Computed values

We ran the Bethe-Salpeter equation (on r2SCAN's bands) on S2O7I6Cl4 (P1) (gap: HSE06) and found that its binding energy of the lowest singlet exciton by the Bethe-Salpeter equation is 1.340 eV, its height of the first bright exciton above the lowest singlet is 738 meV, its total oscillator strength of the first bright exciton is 0.37 per nm³, its best-polarised oscillator strength of the first bright exciton is 1.1 per nm³ and its height of the lowest singlet exciton above the lowest triplet is 570.9 meV.